Computed values

Task: estimate the r2SCAN meta-GGA result for Ba2CrTeO6 (space group Fm-3m).
Answer: theoretical density 6.732 g/cc and a 8.158 Å

Q: What does DFT (PBEsol) give for Ga2BSb3 (space group #156)?
A: The theoretical density is 5.735 g/cc, the mean distance to the closest neighbouring atom is 2.458 Å, the a is 4.111 Å, the c lattice constant is 10.20 Å and the mean radius of the first coordination shell around the antimony site is 2.518 Å.

Q: What does DFT (PBEsol) give for Pd2FeAu (space group #123)?
A: The theoretical density is 13.33 g/cc, the mean distance to the closest neighbouring atom is 2.641 Å, the a is 2.759 Å, the c lattice constant is 7.619 Å and the average of the 12 shortest interatomic distances from the Fe site is 2.654 Å.

Task: estimate the r2SCAN meta-GGA result for PdPt3Sn4 (space group #6).
Answer: theoretical density 12.36 g/cc, mean distance to the closest neighbouring atom 2.666 Å, a 6.123 Å, cell parameter along the b axis 3.970 Å, c lattice constant 6.446 Å and conventional unit cell angle β 90.01 degrees

Q: What does r²SCAN+D3(BJ) give for C4F12P2 (space group P-1)?
A: The theoretical density is 2.327 g/cc, the mean distance to the closest neighbouring atom is 1.402 Å, the shortest P nearest-neighbour distance is 1.906 Å and the first-shell P bond distance (max.) is 1.915 Å.

Task: estimate the r2SCAN meta-GGA result for Mg2Ti2Zr (space group #139).
Answer: theoretical density 3.843 g/cc, mean distance to the closest neighbouring atom 3.042 Å, a 3.067 Å, c lattice constant 21.64 Å and average of the 12 shortest interatomic distances from the Ti site 3.053 Å

Task: estimate the r2SCAN meta-GGA result for HfZrTa2Si2 (space group #107).
Answer: theoretical density 10.61 g/cc, mean distance to the closest neighbouring atom 2.739 Å, a 3.834 Å, c lattice constant 14.64 Å and average of the 8 shortest interatomic distances from the Ta site 2.722 Å

Q: What does r2SCAN meta-GGA give for WMnRuAl (space group #216)?
A: The theoretical density is 11.41 g/cc, the mean distance to the closest neighbouring atom is 2.588 Å, the a is 5.978 Å and the average of the 8 shortest interatomic distances from the Ru site is 2.588 Å.

Task: estimate the HSE06 hybrid DFT result for PbYAgS2Se (space group Cmcm).
Answer: theoretical density 6.266 g/cc, mean distance to the closest neighbouring atom 2.646 Å, a 4.025 Å, cell parameter along the b axis 13.40 Å, c lattice constant 10.75 Å and average of the 10 shortest interatomic distances from the Pb site 3.306 Å

Task: estimate the r2SCAN meta-GGA result for InGa2P3 (space group Imm2).
Answer: theoretical density 4.377 g/cc, mean distance to the closest neighbouring atom 2.388 Å, a 3.951 Å, cell parameter along the b axis 11.87 Å, c lattice constant 5.615 Å and average of the 4 shortest interatomic distances from the P site 2.428 Å

Q: What does r2SCAN meta-GGA give for CaSbNO2 (space group Ima2)?
A: The theoretical density is 5.560 g/cc, the mean distance to the closest neighbouring atom is 2.105 Å, the a is 8.088 Å, the cell parameter along the b axis is 5.539 Å, the c lattice constant is 5.542 Å and the average of the 8 shortest interatomic distances from the Ca site is 2.631 Å.

Q: What does r2SCAN meta-GGA give for SnZn3Te4 (space group #215)?
A: The theoretical density is 5.249 g/cc, the mean distance to the closest neighbouring atom is 2.735 Å, the a is 6.391 Å and the average of the 4 shortest interatomic distances from the Sn site is 3.020 Å.

Task: estimate the r2SCAN meta-GGA result for AuPd4 (space group #139).
Answer: theoretical density 13.30 g/cc, mean distance to the closest neighbouring atom 2.722 Å, a 3.269 Å, c lattice constant 14.54 Å and mean radius of the first coordination shell around the palladium site 2.893 Å

Q: What does HSE06 hybrid DFT give for ZrTi3N4O2 (space group #8)?
A: The theoretical density is 4.674 g/cc, the mean distance to the closest neighbouring atom is 1.957 Å, the a is 9.583 Å, the cell parameter along the b axis is 4.063 Å, the c lattice constant is 6.436 Å and the conventional unit cell angle β is 113.7 degrees.

Task: estimate the r2SCAN meta-GGA result for Ca6SnO8 (space group #225).
Answer: theoretical density 3.748 g/cc, mean distance to the closest neighbouring atom 2.251 Å, a 9.522 Å and average of the 6 shortest interatomic distances from the Ca site 2.391 Å

Task: estimate the r2SCAN meta-GGA result for Pt2IrAg (space group Pmmm).
Answer: theoretical density 18.62 g/cc, mean distance to the closest neighbouring atom 2.718 Å, a 2.763 Å, cell parameter along the b axis 3.955 Å, c lattice constant 5.633 Å and average of the 12 shortest interatomic distances from the Pt site 2.793 Å